Computed values

Crystal & System & Theory & Remark & Shortest bond length Ru-Ru [Å] & Longest bond length Ru-Ru [Å] & Bond length Ru-Cl (to the adsorbate) [Å] \\
\hline
Ru(0001)-p(2×2)-O (θ = 1/4, hcp sites) & surface Ru atom (bonded to 9 Ru, and to Cl of the adsorbate; 1.2 Å below the adsorbate-free surface's top heavy atom) beside intact adsorbed SiCl2, coverage 0.99 per nm² & r2SCAN+rVV10 & a bond of the surface opens & 2.58 & 2.75 & 2.55 \\